DFT results

Ca4Se3 (R-3m)
functional: r2SCAN+rVV10
nearest-neighbour Ca–Se distance: 2.94 Å

silver indium aluminum selenide Ag₃InAl₂Se₆ (I4̄)
functional: r2SCAN+rVV10
nearest-neighbour Al–Se distance: 2.39 Å
nearest-neighbour In–Se distance: 2.59 Å
nearest-neighbour Ag–Se distance: 2.63 Å

LaPS (Pnma)
functional: r2SCAN meta-GGA
nearest-neighbour spacing d(P–P): 2.23 Å
nearest-neighbour La–S distance: 2.89 Å

melilite-type MgBa₂Ge₂O₇
functional: r2SCAN meta-GGA
nearest-neighbour Ge–O distance: 1.73 Å
nearest-neighbour Mg–O distance: 1.97 Å
nearest-neighbour Ba–O distance: 2.68 Å

Ca2BiPtO6 (P21/c)
functional: r2SCAN meta-GGA
nearest-neighbour Pt–O distance: 2.02 Å
nearest-neighbour Bi–O distance: 2.22 Å
nearest-neighbour Ca–O distance: 2.33 Å

Sc₅SbTe₅ (C2/m)
functional: r2SCAN+rVV10
nearest-neighbour Sc–Te distance: 2.87 Å
nearest-neighbour Sc–Sb distance: 2.88 Å

titanium zinc nitride Ti₄ZnN₂ (Cmcm)
functional: r2SCAN meta-GGA
nearest-neighbour Ti–N distance: 2.06 Å
nearest-neighbour Ti–Zn distance: 2.54 Å

SnF4 (I4/mmm)
functional: r2SCAN+rVV10
nearest-neighbour Sn–F distance: 1.89 Å

Ba7LaRh3 (R3m)
functional: r2SCAN+rVV10
nearest-neighbour La–Rh distance: 2.72 Å
nearest-neighbour Ba–Rh distance: 3.06 Å

Cu2GeSeS2 (Imm2)
functional: r2SCAN meta-GGA
nearest-neighbour Ge–S distance: 2.23 Å
nearest-neighbour Cu–S distance: 2.27 Å
nearest-neighbour Cu–Se distance: 2.46 Å

Ba-Ca-Zn compound BaCaZn (Cmcm)
functional: r2SCAN+rVV10
nearest-neighbour spacing d(Zn–Zn): 2.61 Å
nearest-neighbour Ca–Zn distance: 3.12 Å
nearest-neighbour Ba–Zn distance: 3.46 Å

sodalite-type Al₆Sr₄O₁₂Te
functional: r2SCAN meta-GGA
nearest-neighbour Al–O distance: 1.74 Å
nearest-neighbour Sr–O distance: 2.51 Å
nearest-neighbour Sr–Te distance: 3.38 Å

Sr-Ga compound Sr₃Ga₂ (I4/mmm)
functional: r2SCAN+rVV10
nearest-neighbour Sr–Ga distance: 3.30 Å

Cr-Pd-Cu compound Cr₂Pd₆Cu (Fmmm)
functional: r2SCAN meta-GGA
nearest-neighbour Cr–Pd distance: 2.63 Å
nearest-neighbour Pd–Cu distance: 2.65 Å

YH₂Cl (R3̄m)
functional: r2SCAN+rVV10
nearest-neighbour Y–H distance: 2.14 Å
nearest-neighbour Y–Cl distance: 2.77 Å

Ba-Rh-In compound Ba₆RhIn (C2/m)
functional: r2SCAN+rVV10
nearest-neighbour Ba–Rh distance: 3.00 Å
nearest-neighbour Ba–In distance: 3.47 Å